Crystal	Space group	Case	Functional	Remark	Substitution energy [eV]
In8Te3Se4S	P3m1	Br substituting for Se (BrSe) (site 3 of 4), 1 in every 12 substituted	DFT-LDA	doubtful: it includes the strain energy of another functional's geometry	0.32
BaSrMg2Bi4	I4mm	Pb substituting for Bi (site 2 of 3), 1 in 20	GGA-PBEsol	doubtful	1.00
YScPt2	P21/m	Co substituting for Pt (CoPt) (10-fold site), 1 in every 16 substituted	HSE	-	3.19
hcp Co	-	substitutional Ir atom (IrCo), 1 in every 36 substituted	PET-OMat-S (machine-learned potential)	-	0.07